ZrGeO4 (space group I41/amd), at 300 K by r2SCAN → κ$_{L}$ 14 W m-1 K-1, lattice thermal conductivity κ$_{pure}$ of isotopically pure material 14 W m-1 K-1, lattice thermal conductivity κ$_{L}$ for 100 nm grains 9.4 W m-1 K-1, lattice thermal diffusivity 5.4 mm²/s, isochoric heat capacity Cv 2.56 MJ/(m³ K), heat-capacity-weighted anharmonic linewidth (% of frequency) 1.4
SrV$_{2}$O$_{5}$ (space group Pmmn), temp. 300 K by r²SCAN+U → phonon thermal conductivity along the a axis 10 W m-1 K-1, lattice thermal conductivity κ$_{l}$ in the b direction 7.1 W m-1 K-1, c-axis lattice thermal conductivity 4.6 W m-1 K-1
chromium tantalate (space group I4$_{1}$md), temp. 300 K by r²SCAN+U → phonon thermal conductivity along the a axis 15 W m-1 K-1, lattice thermal conductivity κ$_{l}$ in the b direction 15 W m-1 K-1, c-axis lattice thermal conductivity 17 W m-1 K-1
Ba$_{8}$Zr$_{3}$Sb$_{4}$O$_{24}$ (space group I4/mmm), temp. 600 K by r2SCAN → phonon thermal conductivity along the a axis 2.3 W m-1 K-1, lattice thermal conductivity κ$_{l}$ in the b direction 2.3 W m-1 K-1, c-axis lattice thermal conductivity 2.1 W m-1 K-1
La$_{3}$ScS$_{6}$ (space group Pnnm), temp. 600 K by r2SCAN → phonon thermal conductivity along the a axis 0.84 W m-1 K-1, lattice thermal conductivity κ$_{l}$ in the b direction 0.84 W m-1 K-1, c-axis lattice thermal conductivity 1.8 W m-1 K-1
La$_{3}$BeSbS$_{7}$ (space group P6$_{3}$), temp. 300 K by r2SCAN → κ$_{L}$ 1.2 W m-1 K-1, lattice thermal conductivity κ$_{pure}$ of isotopically pure material 1.2 W m-1 K-1, lattice thermal conductivity κ$_{L}$ for 100 nm grains 0.91 W m-1 K-1, lattice thermal diffusivity 0.74 mm²/s, isochoric heat capacity Cv 1.58 MJ/(m³ K), heat-capacity-weighted anharmonic linewidth (% of frequency) 2.4
L10 FePt (space group P4/mmm), at 600 K by r2SCAN (remark: metallic, and in good metals electrons carry most of the heat; by PBEsol, their part is 190 W/(m K) at 300 K; the lattice part leaves out scattering by electrons, so may be too high) → κ$_{L}$ 4.0 W m-1 K-1, lattice thermal conductivity κ$_{pure}$ of isotopically pure material 4.0 W m-1 K-1, lattice thermal conductivity κ$_{L}$ for 100 nm grains 3.2 W m-1 K-1, lattice thermal diffusivity 1.4 mm²/s, isochoric heat capacity Cv 2.94 MJ/(m³ K), heat-capacity-weighted anharmonic linewidth (% of frequency) 6.1
Ba$_{3}$LaInO$_{6}$ (space group R$\bar{3}$c), temp. 300 K by r2SCAN → phonon thermal conductivity along the a axis 2.7 W m-1 K-1, lattice thermal conductivity κ$_{l}$ in the b direction 2.7 W m-1 K-1, c-axis lattice thermal conductivity 4.9 W m-1 K-1
SrFe$_{2}$O$_{4}$ (space group P2$_{1}$/m), temp. 300 K by r²SCAN+U → phonon thermal conductivity along the a axis 8.4 W m-1 K-1, lattice thermal conductivity κ$_{l}$ in the b direction 8.0 W m-1 K-1, c-axis lattice thermal conductivity 5.8 W m-1 K-1
AlSiAsS (space group P3m1), temp. 300 K by r²SCAN+rVV10 → κ$_{L}$ 33 W m-1 K-1, lattice thermal conductivity κ$_{pure}$ of isotopically pure material 33 W m-1 K-1, lattice thermal conductivity κ$_{L}$ for 100 nm grains 13 W m-1 K-1, lattice thermal diffusivity 21 mm²/s, isochoric heat capacity Cv 1.56 MJ/(m³ K), heat-capacity-weighted anharmonic linewidth (% of frequency) 0.51
Ba3Sr2CaTe6 (space group C2/m), at 600 K by r²SCAN+rVV10 → phonon thermal conductivity along the a axis 2.4 W m-1 K-1, lattice thermal conductivity κ$_{l}$ in the b direction 2.3 W m-1 K-1, c-axis lattice thermal conductivity 2.2 W m-1 K-1
brownmillerite-type Sr$_{2}$MnAlO$_{5}$, temp. 300 K by r²SCAN+U → κ$_{L}$ 3.1 W m-1 K-1, lattice thermal conductivity κ$_{pure}$ of isotopically pure material 3.1 W m-1 K-1, lattice thermal conductivity κ$_{L}$ for 100 nm grains 2.5 W m-1 K-1, lattice thermal diffusivity 1.3 mm²/s, isochoric heat capacity Cv 2.47 MJ/(m³ K), heat-capacity-weighted anharmonic linewidth (% of frequency) 3.5
Sr3AcMn2O8 (space group Amm2), at 600 K by r²SCAN+U (remark: metallic, and in good metals electrons carry most of the heat; the lattice part leaves out scattering by electrons, so may be too high) → κ$_{L}$ 2.5 W m-1 K-1, lattice thermal conductivity κ$_{pure}$ of isotopically pure material 2.5 W m-1 K-1, lattice thermal conductivity κ$_{L}$ for 100 nm grains 2.1 W m-1 K-1, lattice thermal diffusivity 0.84 mm²/s, isochoric heat capacity Cv 2.92 MJ/(m³ K), heat-capacity-weighted anharmonic linewidth (% of frequency) 5.8
Sn$_{5}$Se$_{4}$ (space group P2$_{1}$/c), temp. 300 K by r²SCAN+rVV10 → phonon thermal conductivity along the a axis 0.51 W m-1 K-1, lattice thermal conductivity κ$_{l}$ in the b direction 0.52 W m-1 K-1, c-axis lattice thermal conductivity 0.55 W m-1 K-1
InCrF$_{6}$ (space group R$\bar{3}$), temp. 600 K by r²SCAN+U → phonon thermal conductivity along the a axis 2.8 W m-1 K-1, lattice thermal conductivity κ$_{l}$ in the b direction 2.8 W m-1 K-1, c-axis lattice thermal conductivity 3.9 W m-1 K-1
rutile germania, temp. 600 K by r2SCAN → phonon thermal conductivity along the a axis 17 W m-1 K-1, lattice thermal conductivity κ$_{l}$ in the b direction 17 W m-1 K-1, c-axis lattice thermal conductivity 27 W m-1 K-1
RbGa3 (space group I-4m2), at 300 K by r2SCAN → phonon thermal conductivity along the a axis 1.4 W m-1 K-1, lattice thermal conductivity κ$_{l}$ in the b direction 1.4 W m-1 K-1, c-axis lattice thermal conductivity 1.7 W m-1 K-1
ordered CdTe$_{0.25}$Se$_{0.75}$ (space group Pmm2), temp. 300 K by r²SCAN+rVV10 → κ$_{L}$ 3.7 W m-1 K-1, lattice thermal conductivity κ$_{pure}$ of isotopically pure material 3.8 W m-1 K-1, lattice thermal conductivity κ$_{L}$ for 100 nm grains 2.0 W m-1 K-1, lattice thermal diffusivity 2.8 mm²/s, isochoric heat capacity Cv 1.34 MJ/(m³ K), heat-capacity-weighted anharmonic linewidth (% of frequency) 3.0
Hf$_{2}$FePtSb$_{2}$ (space group I$\bar{4}$2d), temp. 600 K by r2SCAN → κ$_{L}$ 4.8 W m-1 K-1, lattice thermal conductivity κ$_{pure}$ of isotopically pure material 4.8 W m-1 K-1, lattice thermal conductivity κ$_{L}$ for 100 nm grains 3.3 W m-1 K-1, lattice thermal diffusivity 2.3 mm²/s, isochoric heat capacity Cv 2.06 MJ/(m³ K), heat-capacity-weighted anharmonic linewidth (% of frequency) 1.2
Hg$_{2}$GeSiP$_{4}$ (space group I$\bar{4}$), temp. 300 K by r2SCAN → phonon thermal conductivity along the a axis 2.6 W m-1 K-1, lattice thermal conductivity κ$_{l}$ in the b direction 2.6 W m-1 K-1, c-axis lattice thermal conductivity 2.3 W m-1 K-1
SrAl$_{2}$Sb$_{2}$O$_{7}$ (space group R32), temp. 600 K by r2SCAN → κ$_{L}$ 2.0 W m-1 K-1, lattice thermal conductivity κ$_{pure}$ of isotopically pure material 2.0 W m-1 K-1, lattice thermal conductivity κ$_{L}$ for 100 nm grains 1.7 W m-1 K-1, lattice thermal diffusivity 0.87 mm²/s, isochoric heat capacity Cv 2.34 MJ/(m³ K), heat-capacity-weighted anharmonic linewidth (% of frequency) 3.9
PdGaTeO6 (space group C2/c), at 300 K by r2SCAN → phonon thermal conductivity along the a axis 14 W m-1 K-1, lattice thermal conductivity κ$_{l}$ in the b direction 14 W m-1 K-1, c-axis lattice thermal conductivity 11 W m-1 K-1
silicon diselenide (space group P2$_{1}$/c), temp. 300 K by r²SCAN+rVV10 → phonon thermal conductivity along the a axis 0.63 W m-1 K-1, lattice thermal conductivity κ$_{l}$ in the b direction 1.3 W m-1 K-1, c-axis lattice thermal conductivity 1.7 W m-1 K-1
CaAgF$_{4}$ (space group I4/mcm), temp. 300 K by r2SCAN → phonon thermal conductivity along the a axis 3.7 W m-1 K-1, lattice thermal conductivity κ$_{l}$ in the b direction 3.7 W m-1 K-1, c-axis lattice thermal conductivity 4.7 W m-1 K-1